Computed values

We ran r²SCAN on MgAl2Ge3 (P2/m) and found that its density is 4.61 g/cm³, its energy above competing phases is 295 meV/atom, its cohesive energy is 3.24 eV/atom and its states at Fermi level is 0.37 per eV per atom.
When RbPdP (P4/nmm) is calculated with vdW-DF3-opt2, the density is 4.10 g/cm³, the energy above competing phases is 96 meV/atom and the states at Fermi level is 0.79 per eV per atom.
When SnSbTe (P3m1) is calculated with GGA-PBEsol, the density is 6.62 g/cm³ and the states at Fermi level is 0.03 per eV per atom.
We ran r²SCAN on LaIrSiN (P4/nmm) and found that its density is 9.32 g/cm³ and its states at Fermi level is 0.26 per eV per atom.
When MgPdSn (Pnma) is calculated with r²SCAN, the density is 7.05 g/cm³, the energy above competing phases is 31 meV/atom, the cohesive energy is 3.54 eV/atom and the states at Fermi level is 0.23 per eV per atom.
When Tl2Cd2TeO6 (C2/m) is calculated with r2SCAN+rVV10, the density is 7.94 g/cm³, the energy above competing phases is 47 meV/atom and the cohesive energy is 3.61 eV/atom.
We ran r2SCAN+rVV10 on TlMg2SbTe4 (R-3m) and found that its density is 5.97 g/cm³, its energy above competing phases is 67 meV/atom and its cohesive energy is 2.92 eV/atom.
We ran LDA on Li4ZnSi2 (R-3m) and found that its density is 2.37 g/cm³ and its states at Fermi level is 0.12 per eV per atom.
We ran r²SCAN on MnNiCuGe2 (Pmma) and found that its density is 7.60 g/cm³, its cohesive energy is 4.02 eV/atom and its states at Fermi level is 0.37 per eV per atom.
We ran r²SCAN on Li2In3 (P4/m) and found that its density is 5.62 g/cm³, its energy above competing phases is 47 meV/atom, its cohesive energy is 2.35 eV/atom and its states at Fermi level is 0.30 per eV per atom.
When Li2Al2Si (I41/amd) is calculated with r²SCAN, the density is 1.89 g/cm³, the cohesive energy is 3.16 eV/atom and the states at Fermi level is 0.224 per eV per atom.
When BaCd2 (Imma) is calculated with rev-vdW-DF2, the density is 6.42 g/cm³, the energy above competing phases is -37 meV/atom and the states at Fermi level is 0.59 per eV per atom.
When K2Ta3Br9 (C2/m) is calculated with r2SCAN+rVV10, the density is 5.53 g/cm³, the energy above competing phases is -13 meV/atom and the cohesive energy is 4.18 eV/atom.
We ran r2SCAN+rVV10 on zinc metasilicate (ZnSiO3) (R-3) and found that its density is 3.31 g/cm³ and its cohesive energy is 5.46 eV/atom. When ZnSiO3 (amorphous) is measured, the density is 3.86 g/cm³ (glass).
We ran r²SCAN on ThIrB4 (I4/mmm) and found that its density is 11.30 g/cm³, its energy above competing phases is 109 meV/atom, its cohesive energy is 6.94 eV/atom and its states at Fermi level is 0.25 per eV per atom.
We ran r²SCAN on Ba2TiSnO6 (Fm-3m) and found that its density is 6.66 g/cm³, its energy above competing phases is -2 meV/atom and its cohesive energy is 5.84 eV/atom.
When KTaH3 (Pm-3m) is calculated with r²SCAN, the density is 5.86 g/cm³ and the energy above competing phases is 351 meV/atom.
When NiFeF6 (P-1) is calculated with r2SCAN+U, the density is 4.08 g/cm³ and the energy above competing phases is 24 meV/atom.
When CsTa(BO3)2 (R-3m) is calculated with r²SCAN, the density is 5.01 g/cm³, the energy above competing phases is 19 meV/atom and the cohesive energy is 6.58 eV/atom.
We ran r²SCAN on Ruddlesden–Popper Li2SrTa2O7 (I4/mmm) and found that its density is 6.75 g/cm³, its energy above competing phases is -1 meV/atom and its cohesive energy is 6.44 eV/atom.
When Sb2O2(CO3) (Pc) is calculated with r²SCAN, the density is 5.10 g/cm³, the energy above competing phases is 11 meV/atom and the cohesive energy is 4.74 eV/atom.
We ran r²SCAN on Sr2Mg2AuP3 (P63/mmc) and found that its density is 4.59 g/cm³, its energy above competing phases is 2 meV/atom and its cohesive energy is 3.69 eV/atom.
When TiTcRuSb (P4/nmm) is calculated with r2SCAN+rVV10, the density is 10.00 g/cm³, the cohesive energy is 5.79 eV/atom and the states at Fermi level is 0.038 per eV per atom.
We ran r2SCAN+rVV10 on CaHg2 (P6/mmm) and found that its density is 9.95 g/cm³, its energy above competing phases is -38 meV/atom, its cohesive energy is 1.78 eV/atom and its states at Fermi level is 0.43 per eV per atom.